First-principles data

Compound  Symmetry  Case  Functional  Remark  Result
rutile modification of TiO<sub>2</sub>  -  (100) film at -2% biaxial strain, space group Pnnm, the ideal rutile cell's axes  r2SCAN+rVV10  not checked against measurements  lattice parameter a 4.698 Å; unit cell parameter b 4.492 Å; cell parameter along the c axis 2.892 Å; unit-cell volume per formula unit (V/Z) 30.51 Å3
InGaZnO<sub>4</sub> in the amorphous state  -  In atom (bonded to 6 O; 3.62 Å from the defect) at interstitial H (charge -1; as H on metal; nearest metals Zn at 1.7 Å, Zn at 1.7 Å, In at 2.6 Å, Ga at 3.3 Å and Zn at 3.3 Å)  r2SCAN  such values missed their lab check, which had only other elements; a learned potential made the glass; usually not the lowest form at this charge  ¹¹⁵In quadrupolar coupling constant C_Q 108 MHz; EFG asymmetry parameter η 0.71
clean (110) facet of W  -  reaction Hf(NO3)4 → HfN4O12* (with its ring open) at a full inhibitor layer of acetic acid (bound by AcOH → C2H3O2* + ½ H2; 7.4 per nm²), 1.48 nm² supercell, gas pressure 10 Pa  transition-state theory on rev-vdW-DF2//r2SCAN+rVV10  not checked against measurements; a higher saddle may lie on the way; an unconfirmed saddle; its electronic state is in doubt; other bonds change too; the adsorbed precursor is ionized, so this holds only at about one per cell; the inhibitors move aside, over an unknown barrier; with estimated vibrations  lg(r<sub>net</sub> / s⁻¹) per site, competing pathways excluded, T = 150 °C 1.6; lg(r<sub>net</sub> / s⁻¹) per site, competing pathways excluded, T = 250 °C 0.7; lg(r<sub>net</sub> / s⁻¹) per site, competing pathways excluded, T = 350 °C 0.2
EtOH adsorbed on α-cristobalite SiO2(101) with 4.9 F per nm²  -  coverage 0.61 per nm², intact  HSE06-D3//r2SCAN+rVV10  not checked against measurements  binding energy to the surface (negative if bound) -0.43 eV
the reaction MoO2I2* → MoO2I* + I* on Mo(110) precovered with 10.7 O per nm²  -  1.12 nm² cell  r2SCAN+rVV10//rev-vdW-DF2  the same calculation in rev-vdW-DF2 missed its lab check on clean surfaces' barriers; the layer rearranges into a higher form than its reference, and a lower one may exist; the layer has a lower arrangement that the search missed; the barrier may be far too high, as the path may not begin at the reactant's lowest pose; no saddle was found on the path  highest energy on the proposed pathway, referenced to products adsorbed on separate slabs 1.09 eV
OH-terminated amorphous HfO<sub>2</sub> (6.7 OH nm⁻²)  -  reaction Si(nPr)(OMe)3 → Si(nPr)(OMe)2* + OMe* (with further changes of bonds; Si(nPr)(OMe)3 = trimethoxy(propyl)silane), 1.19 nm² supercell, gas pressure 10 Pa  transition-state theory on ωB97M-V//r2SCAN+rVV10  r2SCAN+rVV10 missed its lab check on sticking probabilities; a lower path may exist; one patch of a glass that a learned potential made; with estimated vibrations  log10 of the surface reaction rate constant relative to the adsorbed state, k in s⁻¹, T = 250 °C 1.7
unpassivated Ru(0001) surface  -  reaction AlCl3 → AlCl2* + Cl* (dissociative adsorption), surface cell area 1.01 nm²  rev-vdW-DF2//r2SCAN+rVV10  not checked against measurements  adsorption energy before reaction (negative if bound) -2.28 eV; reaction energy ΔE, separated reactants → product -2.57 eV; reaction energy at the most stable site found, from separated reactants to product -2.64 eV
anatase cell of 8 TiO<sub>2</sub> units with yttrium replacing 2 of the titanium atoms and 2 Li in the interstices  -  minimum-energy configuration among those examined, no residual stress, sp. gr. P-1, anatase parent-cell axes (a ≤ b)  PBEsol on r2SCAN+rVV10 geometries  not checked against measurements; the anatase cell is partly reconstructed  a-axis Born effective charge averaged over the O atoms -3.03 e; mean O BEC along b -2.78 e; mean Born effective charge Z*<sub>cc</sub> of O -2.59 e; a-axis Born effective charge averaged over the Li atoms 0.73 e; mean Li BEC along b 0.89 e; mean Born effective charge Z*<sub>cc</sub> of Li 0.79 e
Ga<sub>2</sub>O<sub>3</sub> in the amorphous state  -  O atom (bonded to 3 Ga at 1.79 to 1.94 Å), defect-free quenched configuration #1  r2SCAN  such values missed their lab check; a learned potential made the glass  ¹⁷O QCC (C_Q) 5.00 MHz; EFG asymmetry parameter η 0.61
Si  Fd-3m  In_Si at the ESF on the (111) plane, q = 0, including its carrier, as in heavily doped material  r2SCAN (VASP)  not checked against measurements  E<sub>seg</sub> at the site nearest the fault plane, negative for binding -0.092 eV; minimum segregation energy among sites near the fault, negative if attractive -0.126 eV
Ti at the Σ5 (001) twist GB in fcc Rh  -  area per solute atom of 0.72 nm²  PBEsol  the same calculation in r2SCAN missed its lab check  segregation energy at the most stable site, relative to a substitutional site in bulk Rh (negative = favorable segregation) -0.16 eV
Si-terminated IrSi(011) slab with I substituted at one Si site 2.7 Å below the surface  -  indices refer to a cell with b < a < c  RPBE on rescaled rev-vdW-DF2 geometries  the same calculation in rev-vdW-DF2 missed its lab check on pure metals; a whole plane shifted sideways, so it may depend on the slab's size; reference state: a whole plane shifted sideways, so it may depend on the slab's size  segregation energy relative to the equivalent site 4.5 Å below the surface (negative if this site is favored) 0.57 eV
t-HfO<sub>2</sub>:Pb (P42/nmc) with 3.12% Pb on the cation sublattice and 1.56% charge-compensating V_O on the O sublattice  -  fully relaxed Hf<sub>31</sub>PbO<sub>63</sub> supercell, one special quasi-random structure  r2SCAN+rVV10  the tetragonal cell is distorted, and is tetragonal only on average  Q<sub>Bader</sub>(Pb), mean 1.40 e; Q<sub>Bader</sub>(Hf), mean 2.73 e; Q<sub>Bader</sub>(O), mean -1.37 e
OH-terminated amorphous Al<sub>2</sub>O<sub>3</sub> (7.2 OH nm⁻²)  -  MoOCl4 adsorbed on a full inhibitor layer of butylphosphonic acid (bound by BuPO3H2 + OH* → PC4H10O3* + H2O; 5.4 per nm²), less one molecule per cell,, 1.11 nm² surface unit cell  transition-state theory on r2SCAN+rVV10  not checked against measurements; one patch of a glass that a learned potential made; the reference layer relaxed to a lower form; the slab has a lower form; with estimated vibrations  Arrhenius activation energy of molecular desorption at 400 °C 0.85 eV; log10 of the prefactor of molecular desorption in s⁻¹ at 400 °C 16.6; common logarithm of k<sub>des</sub> in s⁻¹ for the molecularly adsorbed species leaving intact at 250 °C 8.3; common logarithm of k<sub>des</sub> in s⁻¹ for the molecularly adsorbed species leaving intact at 400 °C 10.2; common logarithm of k<sub>des</sub> in s⁻¹ for the molecularly adsorbed species leaving intact at 550 °C 11.4
diamond-cubic Ge  -  substitutional B  HSE06  this method missed its lab check  most positive thermodynamically stable charge state 0.00 e; lowest charge state that is stable -1 e